ωB97M-V/SMD//B3LYP-D4 run on cleavage of the Y–O bond by aqueous F⁻ in the YCl2(H2O)-OY(OH)2(H2O) cluster model of Y2O3, 3 extra explicit H2O, [etchant] = 1 M, incoming ligand coordinates to the metal first (remark: this method missed its lab check; the metal has fewer neighbors than in many solids, so may react far more easily than its film; the metal may hold too few waters; ωB97M-V's barriers on metals are below measured ones; forms with a further bridge, which can be much lower, were left out) finished: gas-phase electronic part of the Gibbs energy barrier at 25 °C = 78.7 kJ/mol, continuum solvation part of the Gibbs energy barrier at 25 °C = -17.8 kJ/mol, zero-point part of the Gibbs energy barrier at 25 °C = -6.9 kJ/mol, thermal enthalpy part of the Gibbs energy barrier at 25 °C = -1.3 kJ/mol, entropic (-TΔS) part of the Gibbs energy barrier at 25 °C = 0.7 kJ/mol
ωB97M-V/SMD//B3LYP-D4 run on aqueous reaction in which water splits the P-O bond of PO(OH)2-OPO(OH)2 (a molecular model of phosphosilicate glass), neat H₂O, direct path not via an adduct, 3 added explicit H₂O (remark: this method missed its lab check) finished: gas-phase electronic part of the Gibbs energy barrier at 25 °C = 157.5 kJ/mol, continuum solvation part of the Gibbs energy barrier at 25 °C = -51.7 kJ/mol, zero-point part of the Gibbs energy barrier at 25 °C = -3.5 kJ/mol, thermal enthalpy part of the Gibbs energy barrier at 25 °C = -1.3 kJ/mol, entropic (-TΔS) part of the Gibbs energy barrier at 25 °C = 2.3 kJ/mol
ωB97M-V/SMD//B3LYP-D4 run on aqueous reaction Si(NHSiH3)3-NH2 + H3PO4 + H3O⁺ (Si–N cleavage, silicon nitride cluster model), with 3 extra water molecules treated explicitly, 1 mol L⁻¹ preassembled etchant, via an associative pathway (remark: this method missed its lab check; ωB97M-V's Si-N barriers are far below those from measured etch rates) finished: gas-phase electronic part of the Gibbs energy barrier at 25 °C = 25.3 kJ/mol, continuum solvation part of the Gibbs energy barrier at 25 °C = 10.3 kJ/mol, zero-point part of the Gibbs energy barrier at 25 °C = -14.9 kJ/mol, thermal enthalpy part of the Gibbs energy barrier at 25 °C = 3.2 kJ/mol, entropic (-TΔS) part of the Gibbs energy barrier at 25 °C = -7.6 kJ/mol
ωB97M-V/SMD//B3LYP-D4 run on aqueous oxidation of the Si-Si bond of SiH3-SiH3 (a cluster model of silicon) by H2O2, 1 M etchant, +3 explicit H2O, multi-step oxidation (remark: this method missed its lab check) finished: gas-phase electronic part of the Gibbs energy barrier at 25 °C = 92.6 kJ/mol, continuum solvation part of the Gibbs energy barrier at 25 °C = -2.1 kJ/mol, zero-point part of the Gibbs energy barrier at 25 °C = -2.0 kJ/mol, thermal enthalpy part of the Gibbs energy barrier at 25 °C = -3.0 kJ/mol, entropic (-TΔS) part of the Gibbs energy barrier at 25 °C = 52.4 kJ/mol
ωB97M-V/SMD//B3LYP-D4 run on Al–N bond breaking mediated by two HF in the AlN model compound Al(OH)2(H2O)-NHAl(OH)2(H2O) in water, microsolvated by 3 additional H2O, c(preassociated etchant) = 1 mol/L, entering ligand first adds to the metal center (remark: this method missed its lab check; rough, as its top isn't a saddle; the metal has fewer neighbors than in many solids, so may react far more easily than its film; the metal may hold too few waters; ωB97M-V's barriers on metals are below measured ones; forms with a further bridge, which can be much lower, were left out) finished: gas-phase electronic part of the Gibbs energy barrier at 25 °C = 62.7 kJ/mol, continuum solvation part of the Gibbs energy barrier at 25 °C = 11.9 kJ/mol, zero-point part of the Gibbs energy barrier at 25 °C = -13.1 kJ/mol, thermal enthalpy part of the Gibbs energy barrier at 25 °C = 1.6 kJ/mol, entropic (-TΔS) part of the Gibbs energy barrier at 25 °C = -4.5 kJ/mol
ωB97M-V/SMD//B3LYP-D4 run on cleavage of the Si–H bond in the Si(GeH3)(SiH3)2–H cluster model of SiGe by HF2⁻ in aqueous solution, 3 extra explicit H2O, [etchant] = 1 M, direct route, no adduct (remark: this method missed its lab check) finished: gas-phase electronic part of the Gibbs energy barrier at 25 °C = 104.7 kJ/mol, continuum solvation part of the Gibbs energy barrier at 25 °C = -40.7 kJ/mol, zero-point part of the Gibbs energy barrier at 25 °C = -25.1 kJ/mol, thermal enthalpy part of the Gibbs energy barrier at 25 °C = 12.6 kJ/mol, entropic (-TΔS) part of the Gibbs energy barrier at 25 °C = 25.5 kJ/mol
ωB97M-V/SMD//B3LYP-D4 run on aqueous oxidation of the Si-H bond of Si(SiH3)3-H (a cluster model of silicon) by peracetic acid with HF, 3 additional explicit water molecules, 1 M preassociated etchant, single-step oxidation (remark: this method missed its lab check; B3LYP-D4 and ωB97M-V disagree, so the saddle may be misplaced; probably too high, as this functional overestimates saddles with a long O-O bond) finished: gas-phase electronic part of the Gibbs energy barrier at 25 °C = 114.4 kJ/mol, continuum solvation part of the Gibbs energy barrier at 25 °C = -16.1 kJ/mol, zero-point part of the Gibbs energy barrier at 25 °C = -7.5 kJ/mol, thermal enthalpy part of the Gibbs energy barrier at 25 °C = 3.9 kJ/mol, entropic (-TΔS) part of the Gibbs energy barrier at 25 °C = 45.8 kJ/mol
ωB97M-V/SMD//B3LYP-D4 run on silicon nitride wet-etch step in which water, aided by H2SO4, cleaves the Si-N bond of the model cluster Si(NHSiH3)2F-NHSiH3 in aqueous solution, with 3 extra water molecules treated explicitly, 1 mol L⁻¹ preassembled etchant, via an associative pathway (remark: this method missed its lab check; ωB97M-V's Si-N barriers are far below those from measured etch rates) finished: gas-phase electronic part of the Gibbs energy barrier at 25 °C = 128.3 kJ/mol, continuum solvation part of the Gibbs energy barrier at 25 °C = -55.7 kJ/mol, zero-point part of the Gibbs energy barrier at 25 °C = -6.1 kJ/mol, thermal enthalpy part of the Gibbs energy barrier at 25 °C = -4.2 kJ/mol, entropic (-TΔS) part of the Gibbs energy barrier at 25 °C = 7.2 kJ/mol
ωB97M-V/SMD//B3LYP-D4 run on aqueous cleavage of the Si-Si bond of SiF-Si under the dimer of a nine-atom cage cut from Si(100) and capped with H (a cluster model of silicon) by water, neat H₂O, direct path not via an adduct, 3 added explicit H₂O (remark: this method missed its lab check; a structure keeps a stray imaginary mode; the vibrations don't confirm a saddle; a lower path may exist) finished: gas-phase electronic part of the Gibbs energy barrier at 25 °C = 128.0 kJ/mol, continuum solvation part of the Gibbs energy barrier at 25 °C = -73.8 kJ/mol, zero-point part of the Gibbs energy barrier at 25 °C = -5.2 kJ/mol, thermal enthalpy part of the Gibbs energy barrier at 25 °C = -1.0 kJ/mol, entropic (-TΔS) part of the Gibbs energy barrier at 25 °C = 47.8 kJ/mol
ωB97M-V/SMD//B3LYP-D4 run on aqueous oxidation of the Si-H bond of Si(OSiH3)(SiH3)2-H (a cluster model of silicon's native oxide) by H2O2, 1 M etchant, +3 explicit H2O, multi-step oxidation (remark: this method missed its lab check) finished: gas-phase electronic part of the Gibbs energy barrier at 25 °C = 76.2 kJ/mol, continuum solvation part of the Gibbs energy barrier at 25 °C = -0.1 kJ/mol, zero-point part of the Gibbs energy barrier at 25 °C = -4.6 kJ/mol, thermal enthalpy part of the Gibbs energy barrier at 25 °C = -3.1 kJ/mol, entropic (-TΔS) part of the Gibbs energy barrier at 25 °C = 60.2 kJ/mol
ωB97M-V/SMD//B3LYP-D4 run on scission of the Si-N bond of Si(NHSiH3)3-NH2 (a Si3N4 model cluster) by H2F3⁻ in aqueous solution, 3 extra explicit H2O, [etchant] = 1 M, associative pathway (remark: this method missed its lab check; ωB97M-V's Si-N barriers are far below those from measured etch rates) finished: gas-phase electronic part of the Gibbs energy barrier at 25 °C = 1.0 kJ/mol, continuum solvation part of the Gibbs energy barrier at 25 °C = 40.6 kJ/mol, zero-point part of the Gibbs energy barrier at 25 °C = -12.4 kJ/mol, thermal enthalpy part of the Gibbs energy barrier at 25 °C = 3.6 kJ/mol, entropic (-TΔS) part of the Gibbs energy barrier at 25 °C = -8.5 kJ/mol
ωB97M-V/SMD//B3LYP-D4 run on the aqueous cleavage of the Si-O bond of Si(OCH3)2(CH2CH2CH3)-OCH3 by OH⁻, 3 further explicit waters, etchant at 1 mol/L, associative path (remark: this method missed its lab check) finished: gas-phase electronic part of the Gibbs energy barrier at 25 °C = -33.3 kJ/mol, continuum solvation part of the Gibbs energy barrier at 25 °C = 38.3 kJ/mol, zero-point part of the Gibbs energy barrier at 25 °C = 12.7 kJ/mol, thermal enthalpy part of the Gibbs energy barrier at 25 °C = -4.5 kJ/mol, entropic (-TΔS) part of the Gibbs energy barrier at 25 °C = 65.3 kJ/mol
ωB97M-V/SMD//B3LYP-D4 run on aqueous cleavage of the Si-O bond of Si(OSiH3)2(CH3)-OSiH3 (a cluster model of a low-k organosilicate) by water (helped by NH4⁺), 3 extra explicit H2O, [etchant] = 1 M, associative pathway (remark: this method missed its lab check) finished: gas-phase electronic part of the Gibbs energy barrier at 25 °C = 73.5 kJ/mol, continuum solvation part of the Gibbs energy barrier at 25 °C = -30.5 kJ/mol, zero-point part of the Gibbs energy barrier at 25 °C = 7.8 kJ/mol, thermal enthalpy part of the Gibbs energy barrier at 25 °C = -9.5 kJ/mol, entropic (-TΔS) part of the Gibbs energy barrier at 25 °C = 78.6 kJ/mol
ωB97M-V/SMD//B3LYP-D4 run on the aqueous cleavage of the Si-N bond of Si(NHSiH3)(NH2)2-NH2 (a cluster model of silicon nitride) by water, 3 further explicit waters, in pure water, associative path (remark: this method missed its lab check; ωB97M-V's Si-N barriers are far below those from measured etch rates) finished: gas-phase electronic part of the Gibbs energy barrier at 25 °C = 31.9 kJ/mol, continuum solvation part of the Gibbs energy barrier at 25 °C = -4.4 kJ/mol, zero-point part of the Gibbs energy barrier at 25 °C = 6.0 kJ/mol, thermal enthalpy part of the Gibbs energy barrier at 25 °C = -1.3 kJ/mol, entropic (-TΔS) part of the Gibbs energy barrier at 25 °C = 45.9 kJ/mol
ωB97M-V/SMD//B3LYP-D4 run on the aqueous cleavage of the Si-Br bond of SiH(SiH3)2-Br (a cluster model of silicon after a halogen's etch) by water (helped by HF), 3 further explicit waters, etchant at 1 mol/L, associative path (remark: this method missed its lab check; rough, as its top isn't a saddle) finished: gas-phase electronic part of the Gibbs energy barrier at 25 °C = -28.3 kJ/mol, continuum solvation part of the Gibbs energy barrier at 25 °C = 6.3 kJ/mol, zero-point part of the Gibbs energy barrier at 25 °C = 4.4 kJ/mol, thermal enthalpy part of the Gibbs energy barrier at 25 °C = 2.4 kJ/mol, entropic (-TΔS) part of the Gibbs energy barrier at 25 °C = 46.8 kJ/mol
ωB97M-V/SMD//B3LYP-D4 run on HCl attack on a GeH2(OH)-TeGeH3 cluster representing GeTe with Ge–Te bond rupture in aqueous medium, explicit solvation by 3 extra waters, 1 molar etchant in preassociated form, direct channel, not via an adduct (remark: this method missed its lab check) finished: gas-phase electronic part of the Gibbs energy barrier at 25 °C = -37.2 kJ/mol, continuum solvation part of the Gibbs energy barrier at 25 °C = 33.7 kJ/mol, zero-point part of the Gibbs energy barrier at 25 °C = 8.0 kJ/mol, thermal enthalpy part of the Gibbs energy barrier at 25 °C = 2.0 kJ/mol, entropic (-TΔS) part of the Gibbs energy barrier at 25 °C = 49.9 kJ/mol
ωB97M-V/SMD//B3LYP-D4 run on hydrolytic cleavage of the germanium–silicon bond of the SiGe model compound Ge(OH)2F-SiH3 by H2O in an aqueous medium, 3 additional explicit water molecules, pure water, associative mechanism (remark: this method missed its lab check; ωB97M-V's barriers for Ge and SiGe are far above those from measured etch rates) finished: gas-phase electronic part of the Gibbs energy barrier at 25 °C = 161.2 kJ/mol, continuum solvation part of the Gibbs energy barrier at 25 °C = -20.1 kJ/mol, zero-point part of the Gibbs energy barrier at 25 °C = 0.3 kJ/mol, thermal enthalpy part of the Gibbs energy barrier at 25 °C = -3.1 kJ/mol, entropic (-TΔS) part of the Gibbs energy barrier at 25 °C = 48.7 kJ/mol
ωB97M-V/SMD//B3LYP-D4 run on wet-etch step in which aqueous OH⁻ cleaves the SiC or SiCO model cluster Si(OH)3-CH(SiH3)2 at the Si-C bond, 3 extra explicit H2O, [etchant] = 1 M, associative pathway (remark: this method missed its lab check) finished: gas-phase electronic part of the Gibbs energy barrier at 25 °C = 37.9 kJ/mol, continuum solvation part of the Gibbs energy barrier at 25 °C = 37.2 kJ/mol, zero-point part of the Gibbs energy barrier at 25 °C = -1.3 kJ/mol, thermal enthalpy part of the Gibbs energy barrier at 25 °C = -1.3 kJ/mol, entropic (-TΔS) part of the Gibbs energy barrier at 25 °C = 2.6 kJ/mol
ωB97M-V/SMD//B3LYP-D4 run on aqueous cleavage of the Si-F bond of Si(OSiH3)3-F (a cluster model of fluorinated SiO2) by H3PO4, 3 extra explicit H2O, [etchant] = 1 M, associative pathway (remark: this method missed its lab check) finished: gas-phase electronic part of the Gibbs energy barrier at 25 °C = -83.8 kJ/mol, continuum solvation part of the Gibbs energy barrier at 25 °C = 76.9 kJ/mol, zero-point part of the Gibbs energy barrier at 25 °C = 9.8 kJ/mol, thermal enthalpy part of the Gibbs energy barrier at 25 °C = -8.2 kJ/mol, entropic (-TΔS) part of the Gibbs energy barrier at 25 °C = 78.4 kJ/mol
ωB97M-V/SMD//B3LYP-D4 run on the aqueous cleavage of the Si-N bond of Si(OH)3-NHSiH3 (a cluster model of silicon nitride) by HF with H3O⁺, 3 further explicit waters, etchant at 1 mol/L, its parts already together, associative path (remark: this method missed its lab check; ωB97M-V's Si-N barriers are far below those from measured etch rates) finished: gas-phase electronic part of the Gibbs energy barrier at 25 °C = -111.7 kJ/mol, continuum solvation part of the Gibbs energy barrier at 25 °C = 67.6 kJ/mol, zero-point part of the Gibbs energy barrier at 25 °C = 15.8 kJ/mol, thermal enthalpy part of the Gibbs energy barrier at 25 °C = -1.3 kJ/mol, entropic (-TΔS) part of the Gibbs energy barrier at 25 °C = 57.1 kJ/mol
ωB97M-V/SMD//B3LYP-D4 run on aqueous cleavage of the Ti-N bond of Ti(OOH)(OH)2-NHTi(OH)3 (a cluster model of titanium nitride in peroxide) by H2O2 (keeping its O-O bond), 3 extra explicit H2O, [etchant] = 1 M, incoming ligand coordinates to the metal first (remark: this method missed its lab check; the metal has fewer neighbors than in many solids, so may react far more easily than its film; the metal may hold too few waters; ωB97M-V's barriers on metals are below measured ones; forms with a further bridge, which can be much lower, were left out) finished: gas-phase electronic part of the Gibbs energy barrier at 25 °C = -19.4 kJ/mol, continuum solvation part of the Gibbs energy barrier at 25 °C = 13.5 kJ/mol, zero-point part of the Gibbs energy barrier at 25 °C = 6.5 kJ/mol, thermal enthalpy part of the Gibbs energy barrier at 25 °C = 0.4 kJ/mol, entropic (-TΔS) part of the Gibbs energy barrier at 25 °C = 53.2 kJ/mol
ωB97M-V/SMD//B3LYP-D4 run on aqueous cleavage of the Si-O bond of Si(OH)3-OSi(OH)3 (a cluster model of SiO2) by water (helped by NH4⁺), 3 extra explicit H2O, [etchant] = 1 M, associative pathway (remark: this method missed its lab check) finished: gas-phase electronic part of the Gibbs energy barrier at 25 °C = -40.8 kJ/mol, continuum solvation part of the Gibbs energy barrier at 25 °C = 48.3 kJ/mol, zero-point part of the Gibbs energy barrier at 25 °C = 10.5 kJ/mol, thermal enthalpy part of the Gibbs energy barrier at 25 °C = -9.0 kJ/mol, entropic (-TΔS) part of the Gibbs energy barrier at 25 °C = 74.8 kJ/mol
ωB97M-V/SMD//B3LYP-D4 run on aqueous oxidation of the Si-Si bond of Si(SiH3)F2-SiH3 (a cluster model of silicon) by H2O2 with F⁻, multi-step oxidation pathway, 3 extra explicit waters, 1 mol L⁻¹ pre-associated etchant (remark: this method missed its lab check) finished: gas-phase electronic part of the Gibbs energy barrier at 25 °C = 78.1 kJ/mol, continuum solvation part of the Gibbs energy barrier at 25 °C = -14.3 kJ/mol, zero-point part of the Gibbs energy barrier at 25 °C = -11.7 kJ/mol, thermal enthalpy part of the Gibbs energy barrier at 25 °C = -2.2 kJ/mol, entropic (-TΔS) part of the Gibbs energy barrier at 25 °C = 4.5 kJ/mol
ωB97M-V/SMD//B3LYP-D4 run on aqueous cleavage of the Si-H bond of Si-H at a corner of a ten-atom cage cut from silicon and capped with H, as on a (111) face (a cluster model of silicon) by OH⁻, 3 extra explicit H2O, [etchant] = 1 M, associative pathway (remark: this method missed its lab check) finished: gas-phase electronic part of the Gibbs energy barrier at 25 °C = -52.8 kJ/mol, continuum solvation part of the Gibbs energy barrier at 25 °C = 94.6 kJ/mol, zero-point part of the Gibbs energy barrier at 25 °C = -1.3 kJ/mol, thermal enthalpy part of the Gibbs energy barrier at 25 °C = -1.5 kJ/mol, entropic (-TΔS) part of the Gibbs energy barrier at 25 °C = 59.5 kJ/mol
ωB97M-V/SMD//B3LYP-D4 run on Ge-Ge bond oxidation by aqueous H2O2 in wet etching of germanium (modeled as a Ge(GeH3)3-GeH3 cluster), microsolvated by 3 additional waters, 1 mol/L etchant, concerted oxidation (remark: this method missed its lab check; B3LYP-D4 and ωB97M-V disagree, so the saddle may be misplaced; probably too high, as this functional overestimates saddles with a long O-O bond; ωB97M-V's barriers for Ge and SiGe are far above those from measured etch rates) finished: gas-phase electronic part of the Gibbs energy barrier at 25 °C = 77.0 kJ/mol, continuum solvation part of the Gibbs energy barrier at 25 °C = 50.2 kJ/mol, zero-point part of the Gibbs energy barrier at 25 °C = -1.4 kJ/mol, thermal enthalpy part of the Gibbs energy barrier at 25 °C = 0.7 kJ/mol, entropic (-TΔS) part of the Gibbs energy barrier at 25 °C = 53.7 kJ/mol
ωB97M-V/SMD//B3LYP-D4 run on silicon nitride wet-etch step in which water, aided by NH3, cleaves the Si-N bond of the model cluster Si(OH)3-N(SiH3)2 in aqueous solution, 3 extra explicit H2O, [etchant] = 1 M, associative pathway (remark: this method missed its lab check; ωB97M-V's Si-N barriers are far below those from measured etch rates) finished: gas-phase electronic part of the Gibbs energy barrier at 25 °C = 8.9 kJ/mol, continuum solvation part of the Gibbs energy barrier at 25 °C = -2.2 kJ/mol, zero-point part of the Gibbs energy barrier at 25 °C = 8.0 kJ/mol, thermal enthalpy part of the Gibbs energy barrier at 25 °C = -4.9 kJ/mol, entropic (-TΔS) part of the Gibbs energy barrier at 25 °C = 65.3 kJ/mol
ωB97M-V/SMD//B3LYP-D4 run on the aqueous oxidation of the Ge-H bond of GeH(GeH3)(OH)-H (a cluster model of germanium) by H2O2, 3 further explicit waters, etchant at 1 mol/L, one-step oxidation (remark: this method missed its lab check; B3LYP-D4 and ωB97M-V disagree, so the saddle may be misplaced; probably too high, as this functional overestimates saddles with a long O-O bond; ωB97M-V's barriers for Ge and SiGe are far above those from measured etch rates) finished: gas-phase electronic part of the Gibbs energy barrier at 25 °C = 67.4 kJ/mol, continuum solvation part of the Gibbs energy barrier at 25 °C = 45.1 kJ/mol, zero-point part of the Gibbs energy barrier at 25 °C = -3.8 kJ/mol, thermal enthalpy part of the Gibbs energy barrier at 25 °C = -0.4 kJ/mol, entropic (-TΔS) part of the Gibbs energy barrier at 25 °C = 51.4 kJ/mol
ωB97M-V/SMD//B3LYP-D4 run on reaction of Hf(OH)3-NH2 (a model cluster for the oxidized hafnium nitride surface) with H2O2 in water that breaks the Hf–N bond without O–O cleavage, 3 extra explicit H2O, [etchant] = 1 M, incoming ligand coordinates to the metal first (remark: this method missed its lab check; the metal has fewer neighbors than in many solids, so may react far more easily than its film; the metal may hold too few waters; ωB97M-V's barriers on metals are below measured ones) finished: gas-phase electronic part of the Gibbs energy barrier at 25 °C = 13.7 kJ/mol, continuum solvation part of the Gibbs energy barrier at 25 °C = 39.2 kJ/mol, zero-point part of the Gibbs energy barrier at 25 °C = -3.9 kJ/mol, thermal enthalpy part of the Gibbs energy barrier at 25 °C = -0.4 kJ/mol, entropic (-TΔS) part of the Gibbs energy barrier at 25 °C = 2.5 kJ/mol
ωB97M-V/SMD//B3LYP-D4 run on Si–N bond scission by H3PO4 in water for the SiH(NH2)2–NHSiH3 cluster model of H-rich SiN_x or polysilazane, 3 extra explicit H2O, [etchant] = 1 M, associative pathway (remark: this method missed its lab check; probably overstates the barrier, as another protonated group would leave first; ωB97M-V's Si-N barriers are far below those from measured etch rates) finished: gas-phase electronic part of the Gibbs energy barrier at 25 °C = 14.2 kJ/mol, continuum solvation part of the Gibbs energy barrier at 25 °C = 21.1 kJ/mol, zero-point part of the Gibbs energy barrier at 25 °C = -11.2 kJ/mol, thermal enthalpy part of the Gibbs energy barrier at 25 °C = -0.4 kJ/mol, entropic (-TΔS) part of the Gibbs energy barrier at 25 °C = 0.7 kJ/mol
ωB97M-V/SMD//B3LYP-D4 run on breaking of the silicon-silicon bond in SiH(SiH3)(OH)-SiH3 (a molecular model of silicon) by liquid water, 3 additional explicit water molecules, pure water, associative mechanism (remark: this method missed its lab check) finished: gas-phase electronic part of the Gibbs energy barrier at 25 °C = 130.0 kJ/mol, continuum solvation part of the Gibbs energy barrier at 25 °C = -76.3 kJ/mol, zero-point part of the Gibbs energy barrier at 25 °C = 2.4 kJ/mol, thermal enthalpy part of the Gibbs energy barrier at 25 °C = -1.4 kJ/mol, entropic (-TΔS) part of the Gibbs energy barrier at 25 °C = 45.3 kJ/mol
ωB97M-V/SMD//B3LYP-D4 run on acid hydrolysis of the Si–N bond in the silicon nitride cluster model Si(OH)3-NH2 by H3O⁺ in aqueous solution, 2 extra explicit H2O, [etchant] = 1 M, associative pathway (remark: this method missed its lab check; ωB97M-V's Si-N barriers are far below those from measured etch rates) finished: gas-phase electronic part of the Gibbs energy barrier at 25 °C = 42.0 kJ/mol, continuum solvation part of the Gibbs energy barrier at 25 °C = 2.3 kJ/mol, zero-point part of the Gibbs energy barrier at 25 °C = -10.8 kJ/mol, thermal enthalpy part of the Gibbs energy barrier at 25 °C = -1.2 kJ/mol, entropic (-TΔS) part of the Gibbs energy barrier at 25 °C = -0.1 kJ/mol
ωB97M-V/SMD//B3LYP-D4 run on the aqueous oxidation of the Si-H bond of Si(SiH3)F2-H (a cluster model of silicon) by H2O2, 3 further explicit waters, etchant at 1 mol/L, multistep oxidation (remark: this method missed its lab check; probably too high, as this functional overestimates saddles with a long O-O bond) finished: gas-phase electronic part of the Gibbs energy barrier at 25 °C = 6.0 kJ/mol, continuum solvation part of the Gibbs energy barrier at 25 °C = 40.2 kJ/mol, zero-point part of the Gibbs energy barrier at 25 °C = -2.3 kJ/mol, thermal enthalpy part of the Gibbs energy barrier at 25 °C = -1.8 kJ/mol, entropic (-TΔS) part of the Gibbs energy barrier at 25 °C = 55.1 kJ/mol